Simulation summary

optB88-vdW//rev-vdW-DF2 run on bond scission of adsorbed CH3C(CH2)CH3 that gives CH3C(CH2)CH2* and H* on ruthenium (10-11) (remark: the same calculation in rev-vdW-DF2 missed its lab check) finished: activation barrier from the adsorbed reactant = 0.25 eV, energy of the transition state relative to the gas-phase reactant = -1.23 eV
HSE06 run on V_O defect in the interface region of a-Al2O3 on a-InGa3Zn2O8, 4.0 Å into the amorphous InGa3Zn2O8 from interface 1, at a site bonded to 2 Ga + 1 In (remark: one site in one model; a nearby site is lower; a lower state of another sort isn't counted; not converged with the cell's size; a lower structure may be missing; this method missed its lab check) finished: effective correlation energy U (charge +1) = -0.59 eV
RPBE//rev-vdW-DF2 run on CH2C(CH)C(CH2)CH2* ⟶ CH2C(CH2)C(CH)CH* + H* dissociation on the mixed Ru/Si-terminated (110) facet of RuSi (CsCl type) (remark: not checked against measurements; the surface itself rearranges) finished: reaction energy (each species adsorbed separately) = 0.01 eV
PBE0-D3(BJ)//ωB97X-D3(BJ) run on gas-phase reaction C6H5NH2 + cyclo[OSiH2OSiH2OSiH2OSiH2] → C6H5NHSiH2OSiH2OSiH2OSiH2OH, second reactant: a molecular model of a siloxane ring of four Si; surface modeled: silica (remark: not checked against measurements) finished: reaction enthalpy at 298 K = 15.3 kJ/mol
HSE06 on r2SCAN geometries run on low-density a-InGaZnO4 model with ρ = 4.75 g·cm⁻³, O atom (bonded to 1 In, 1 Ga and 1 Zn; 2.90 Å from the defect) at an O vacancy holding one H (charge -1; as H on metal; the missing O was bonded to 2 In and 1 Ga; nearest metals Ga at 1.8 Å, In at 2.2 Å, Zn at 2.7 Å, Ga at 3.0 Å and In at 3.2 Å) (remark: such values missed their lab check; a learned potential made the glass; it may ionize in a larger cell; metals trap two of the electrons, and in HSE06 such forms are almost never as stable as charge +1) finished: quadrupole coupling C_Q of ¹⁷O = 5.47 MHz
r2SCAN+rVV10//rev-vdW-DF2 run on the reaction SiClF3* → SiClF2* + F* on Si-terminated tetragonal WSi2(112) (remark: not checked against measurements) finished: reaction energy (each species adsorbed separately) = -1.19 eV
RPBE on rescaled rev-vdW-DF2 geometries run on oxygen replacing one host atom in the outermost plane of the rhodium (100) surface, O relaxes off the site (remark: the same calculation in rev-vdW-DF2 missed its lab check on pure metals) finished: substitution energy (O taken from gaseous H2O minus H2, Rh returned to solid Rh) = 1.02 eV, segregation energy (from the like site 3.7 Å deep, negative if this site is favored) = -2.95 eV
HSE06 run on monoclinic HfO2 (P21/c), Ru-for-Hf substitution, charge +1, spin 3/2, about C1 symmetry, nucleus: O with 1 Ru at 1.93 Å and 2 Hf at 2.11 Å, 1.93 Å from the atom with the most spin finished: isotropic ¹⁷O hyperfine coupling a = -3.65 MHz, axial ¹⁷O hyperfine coupling b (A∥ = a + 2b) = -4.79 MHz, quadrupole coupling eQVzz/h of ¹⁷O = -5.02 MHz, field-gradient asymmetry η = 0.31, net spin on the atom (in its Voronoi cell) = 0.093 electrons, net s spin on the atom (in its PAW sphere) = 0.002 electrons
scalar-relativistic MP2 run on isolated neutral Ne–Pb atom pair, lowest electronic state found, head-on collision, by centre-of-mass energy (remark: not checked against measurements; lacks spin-orbit coupling, which matters here) finished: distance of closest approach (at 1 eV) = 2.111 Å, distance of closest approach (at 3 eV) = 1.841 Å, distance of closest approach (at 10 eV) = 1.548 Å, distance of closest approach (at 30 eV) = 1.291 Å, distance of closest approach (at 100 eV) = 1.020 Å
binary-encounter-Bethe (BEB) theory on Hartree-Fock orbitals with an ωB97M-V threshold run on gaseous CF2=CH, name: 2,2-difluorovinyl radical (remark: not checked against measurements) finished: total electron-impact ionization cross section at 12 eV = 0.0752 Å², total electron-impact ionization cross section at 15 eV = 0.399 Å², total electron-impact ionization cross section at 20 eV = 0.995 Å², total electron-impact ionization cross section at 30 eV = 2.56 Å², total electron-impact ionization cross section at 50 eV = 4.34 Å², total electron-impact ionization cross section at 70 eV = 5.05 Å²
r2SCAN+rVV10//rev-vdW-DF2 run on MoOCp adsorbed on Mo(111) (remark: the same calculation in rev-vdW-DF2 missed its lab check) finished: formation energy (against Mo(s), CH4(g), H2O(g) and H2(g)) = 2.74 eV
r2SCAN run on amorphous InGaZnO_x (In/Ga/Zn molar ratio 1/3/2), Zn atom (bonded to 5 O; 3.92 Å from the defect) at an O vacancy holding one H (charge +1; as H on metal; the missing O was bonded to 2 In, 1 Ga and 1 Zn; nearest metals Ga at 1.7 Å, In at 2.1 Å, In at 2.6 Å, Zn at 2.6 Å and Ga at 3.7 Å) (remark: not checked against measurements; a learned potential made the glass; without the cell's charged background, about 0.2 eV higher per unit of positive charge; with the core hole its sign may differ) finished: initial-state Zn 1s binding-energy shift (relative to its element's mean in the defect-free film) = -0.67 eV, initial-state Zn 1s binding-energy shift (relative to the same atom without the defect) = 0.01 eV
HSE06 on r2SCAN geometries run on amorphous In-Ga-Zn oxide (In:Ga:Zn = 2:1:1), In atom (bonded to 5 O at 2.06 to 2.24 Å), defect-free, quenched sample 5 (remark: such values missed their lab check, which had only other elements; a learned potential made the glass) finished: quadrupole coupling C_Q of ¹¹⁵In = 263 MHz
PBEsol + Landauer transport run on NiSi (120) twin boundary (MnP type) (remark: the same calculation in r2SCAN missed its lab check on pure metals' clean boundaries) finished: specific resistance = 1.73 fΩ m², mean electron reflection probability = 51.0 %, Landauer conductance per area = 0.2952 ×10¹⁵ S/m²
transition-state theory with Eckart tunneling on CCSD(T)//ωB97X-D3(BJ) run on gas-phase conversion of MoCl5 to Mo(NH2NH)Cl4 via protonolysis by N2H4 with release of HCl (remark: the same calculation in ωB97M-V missed its lab check on rates; overstated, as the saddle lies below the reactants; its basis overbinds saddles with such heavy atoms, so the barrier is probably too low) finished: log10 of the rate constant in cm³ molecule⁻¹ s⁻¹ (100 °C, high-pressure limit) = -10.7, log10 of the rate constant in cm³ molecule⁻¹ s⁻¹ (200 °C, high-pressure limit) = -11.6, log10 of the rate constant in cm³ molecule⁻¹ s⁻¹ (300 °C, high-pressure limit) = -12.1, log10 of the rate constant in cm³ molecule⁻¹ s⁻¹ (400 °C, high-pressure limit) = -12.5
r2SCAN run on AlTiN2 (I41/amd), Co-for-Al substitution, an ordered alloy (remark: not checked against measurements) finished: solution energy (against bulk Co and bulk Al) = 1.93 eV